formula, case, method, remark, result
M-phase (P21/c) Hf0.5Zr0.5O2 (100) film with 6 layers of metal ions and vacuum on both sides, "Hf and Zr planes interleaved one by one, 2×1 periodic cell, both faces bare", r²SCAN+rVV10, not checked against measurements, "mean cation q_Bader (cation layer 1 from the surface, two-face average) 2.57 e; mean cation q_Bader (cation layer 2 from the surface, two-face average) 2.65 e; mean cation q_Bader (cation layer 3 from the surface, two-face average) 2.66 e"
isolated HfO2(010) slab of 4 cation layers cleaved from the bulk polar orthorhombic Pmn21 phase, "clean slab, indexed to a 3.4 × 5.1 × 3.8 Å bulk cell", r²SCAN+rVV10, not checked against measurements, "mean cation q_Bader (cation layer 1 from the surface, two-face average) 2.60 e; mean cation q_Bader (cation layer 2 from the surface, two-face average) 2.65 e"